Simulation summary

| Crystal | System | Theory | Remark | Reacting H-Cl distance at the transition state [Å] | Reacting Mo-O distance at the transition state [Å] | Reacting O-H distance at the transition state [Å] | Reacting Mo-Cl distance at the transition state [Å] |
|---|---|---|---|---|---|---|---|
| amorphous SiO2 with 4.1 OH/nm² | reaction O-H* + MoO2Cl2 → O-MoO2Cl* + HCl at a full inhibitor layer of butyl(dimethylamino)dimethylsilane (bound by SiMe2(nBu)(NMe2) + H* → SiC6H15* + C2H7N; 2.1 per nm²), 1.45 nm² surface unit cell | r2SCAN+rVV10 | one patch of a glass that a learned potential made; the slab has a lower form | 1.41 | 2.01 | 1.41 | 2.76 |
| amorphous Al2O3 with 7.2 OH/nm² | reaction O-H* + MoO2Cl2 → O-MoO2Cl* + HCl at a full inhibitor layer of methanesulfonic acid (bound by MeSO3H + OH* → CH3SO3* + H2O; 3.6 per nm²), 1.11 nm² surface unit cell | r2SCAN+rVV10 | one patch of a glass that a learned potential made; the slab has a lower form | 1.48 | 2.19 | 1.38 | 2.63 |